Simulation summary

At the r²SCAN level, HfNbSiN (R3m, #160) shows a formation energy of -0.9 eV per atom.
According to MACE-MPA-0 (machine-learned potential), AgSc4Zr intermetallic (P4/mmm, #123) has a formation energy of -0.1 eV per atom.
According to r²SCAN, YW2Si2C (P4/mmm, #123) has a formation energy of -0.4 eV per atom.
At the HSE06 level, Rb2MgSiS4 (I-42m, #121) shows a formation energy of -1.3 eV per atom.
According to MS0, AgSc2AsSe2 (I-4m2, #119) has a formation energy of -1.0 eV per atom.
At the r²SCAN level, Hf2NbN3 (Immm) shows a formation energy of -1.7 eV per atom.
At the GGA-PBEsol level, TiMo3C2N2 (P-3m1) shows a formation energy of -0.5 eV per atom.
At the rev-vdW-DF2 level, ordered PbSi0.5Ge1.5 (Imm2, #44) (remark: doubtful: it includes the strain energy of another functional's geometry) shows a formation energy of 0.3 eV per atom.
At the r²SCAN level, Ge3SnSeTe3 (P4/mmm) shows a formation energy of 0.0 eV per atom.
According to GGA-PBEsol, CaPdGaGe (R3m) has a formation energy of -0.6 eV per atom.
At the PET-MAD-S 1.6 (machine-learned potential) level, TaVCN (P-3m1, #164) shows a formation energy of -0.7 eV per atom.
At the HSE06 level, V4CN3 (P2/m, #10) shows a formation energy of -1.0 eV per atom.
At the GGA-PBEsol level, HfPd2 intermetallic (Fddd, #70) shows a formation energy of -0.8 eV per atom.
At the MS1 level, RuIrGa2 intermetallic (P4/mmm, #123) shows a formation energy of -0.4 eV per atom.
According to optB88-vdW, the sodium rubidium rhodium chloride Na2RbRhCl6 (R3, #146) (remark: doubtful: it includes the strain energy of another functional's geometry) has a formation energy of -1.6 eV per atom.
According to GGA-PBEsol, ordered Mg0.25Cd0.75S0.5Te0.5 (P3m1, #156) has a formation energy of -0.6 eV per atom.
At the r²SCAN level, the lutetium niobium vanadium silicide Lu4NbV3Si4 (I-42m, #121) (remark: doubtful) shows a formation energy of -0.7 eV per atom.
According to PET-OMat-S (machine-learned potential), BaSrMg4Ag6 (P6/mmm) has a formation energy of -0.2 eV per atom.
At the GGA-PBEsol level, the aluminum hafnium niobium oxide AlHfNbO6 (P-31c, #163) shows a formation energy of -2.9 eV per atom.
According to r2SCAN+D3(BJ), ordered Cs0.25K0.75H (I4/mmm, #139) has a formation energy of -0.3 eV per atom.
At the HSE06 level, ZrTa3Al2C2 (P3m1) (remark: doubtful: it includes the strain energy of another functional's geometry) shows a formation energy of -0.7 eV per atom.
At the GGA-PBEsol level, HfCuGa5 intermetallic (P4/mmm, #123) shows a formation energy of -0.2 eV per atom.
At the r²SCAN level, Y2GaAlC (P4/mmm) shows a formation energy of -0.6 eV per atom.
At the rev-vdW-DF2 level, ScHf3Zr intermetallic (Cm, #8) shows a formation energy of 0.0 eV per atom.
At the LDA level, the iridium germanide IrGe2 (Pnnm, #58) shows a formation energy of -0.3 eV per atom.
At the HSE06 level, HfNbTi2C4 (P2/m) (remark: doubtful: it includes the strain energy of another functional's geometry) shows a formation energy of -0.9 eV per atom.
At the PET-OMAD-S (machine-learned potential) level, Rb2ZnGeS4 (I-42m, #121) shows a formation energy of -0.9 eV per atom.
According to r²SCAN, LaCu2Al3 (P6/mmm) has a formation energy of -0.5 eV per atom.
According to GGA-PBEsol, Sc6BCSn2 (Fm-3m, #225) has a formation energy of -0.8 eV per atom.
At the HSE06 level, the cadmium tin telluride CdSnTe2 (R-3m, #166) shows a formation energy of -0.3 eV per atom.
At the MACE-MPA-0 (machine-learned potential) level, Fe4AsP3Te4 (P1, #1) shows a formation energy of -0.3 eV per atom.
According to LDA, the sodium silver scandium chloride Na2AgScCl6 (R-3, #148) has a formation energy of -1.9 eV per atom.